DFT results

Crystal	Space group	Case	Functional	Remark	E_surf [J/m2]
Ti3V	Cmcm	(010) surface, 8.4 Å film	HSE	doubtful: it includes the strain energy of another functional's geometry	2.0
Ir2Si (010) surface	Pnma, #62	film 6.0 angstroms in thickness	TM	doubtful: it includes the strain energy of another functional's geometry	2.8
SmNbO4	C2/c	(110) surface, 9.7 Å film	SevenNet-l3i5+D3(BJ) (machine-learned potential)	-	1.3
Al4N2PAs (11-20) surface	P3m1, #156	film 5.3 angstroms in thickness	HSE	doubtful: it includes the strain energy of another functional's geometry	0.6
In3Al2Sb5	R3m	(11-20) surface, 6.8 Å film	GGA-PBEsol	-	0.5
FeTa2O6	C2/m	(010) surface, 5.6 Å film	r2SCAN+rVV10	doubtful: it includes the strain energy of another functional's geometry	1.3
Al3Pd4Hf (11-20) surface	R-3m, #166	film 8.8 angstroms in thickness	PET-OMAD-S (machine-learned potential)	-	1.4
PbCs2Br4 (100) surface	C2/m, #12	film 18.7 angstroms in thickness	r²SCAN	-	0.2